Computed values

Q: What does DFT-r2SCAN give for Y4PS3 (Cmmm)?
A: The elastic constant (C11) is 164 GPa, the elastic constant (C12) is 27.7 GPa, the elastic constant (C13) is 88.5 GPa, the elastic constant (C22) is 225 GPa, the elastic constant (C23) is 29.5 GPa and the elastic constant (C33) is 168 GPa.

Task: estimate the r2SCAN shifted to the HSE06 gap result for TbCu(SO4)(OH)3 (No. 62) (remark: 4f levels left out).
Answer: onset of direct absorption at 1 per μm 4.85 eV, calculated onset above band gap 0.70 eV, onset of direct absorption at 10 per μm 5.54 eV, direct absorption at 589 nm 0.00 per μm and efficiency of an ideal solar cell 0.5 μm thick by direct absorption 0.0 %

Q: What does DFT-r2SCAN give for Y5Al2Bi (No. 140)?
A: The mean interband ε2 from 800 to 2500 nm is 29.

Task: estimate the r2SCAN+rVV10 result for Ta7Se12 (No. 12).
Answer: states at the Fermi level 0.38 per eV per atom